{"compound": "Co1 Cu1", "space_group": "R3̄m", "method": "r²SCAN", "ρ [g/cm³]": 9.18, "energy relative to the most stable decomposition products [meV/atom]": 70, "cohesive energy of the solid [eV per atom]": 4.24, "Fermi-level density of states [per eV per atom]": 0.46}